First-principles data

tetragonal Sc4Ru3Si (P4/mmm, #123)
functional: DFT (r2SCAN)
volume-specific absorption cross-section σ_abs/V of a small sphere in H₂O (400–700 nm): 14 μm²/μm³
volume-specific absorption cross-section σ_abs/V of a small sphere in H₂O (700–1350 nm): 5.9 μm²/μm³

triclinic KAg2ReBr8 (P-1, #2)
functional: r2SCAN+rVV10
main component Vzz of the EFG tensor at K: -1.70 ×10²¹ V/m²
asymmetry parameter of the electric field gradient at K: 0.26
magnitude of e²qQ/h at the K site: 2.49 MHz
highest K NQR frequency: 1.26 MHz
main component Vzz of the EFG tensor at Ag: -4.49 ×10²¹ V/m²
asymmetry parameter of the electric field gradient at Ag: 0.40

cubic Sr2RhTiO6 (Fm-3m, #225)
functional: DFT (r2SCAN)
elastic shear modulus: 103 GPa
elastic modulus (E): 261 GPa
Poisson coefficient: 0.27
volumetric mass density: 5.86 g/cc
inverse volume compressibility: 189 GPa
A^U: 0.05

rhombohedral Y2AgSe (R-3m, #166)
functional: r2SCAN+rVV10
formation energy from the elements: -1.10 eV/atom

Zr2FeRu (Fm-3m)
functional: DFT (r2SCAN)
elastic constant C11: 281 GPa
elastic constant C12: 101 GPa
elastic constant C44: 53.5 GPa

tetragonal HfTaRu2 (P4/mmm, #123)
functional: DFT (r2SCAN)
main component Vzz of the EFG tensor at Hf: -0.38 ×10²¹ V/m²
asymmetry parameter of the electric field gradient at Hf: 0.00
magnitude of e²qQ/h at the Hf site: 30.9 MHz
highest Hf NQR frequency: 6.63 MHz
main component Vzz of the EFG tensor at Ta: -0.43 ×10²¹ V/m²
asymmetry parameter of the electric field gradient at Ta: 0.00

orthorhombic Rb2AsH (Cmcm, #63)
functional: r2SCAN+rVV10
mean Bader effective charge QB of Rb: 0.74 e
mean Bader effective charge QB of As: -1.09 e
mean Bader effective charge QB of H: -0.40 e

hexagonal TmMnGe (P-62m, #189)
functional: DFT (r2SCAN)
maximum sphere-projected spin moment ms without 4f moments: 3.75 Bohr magnetons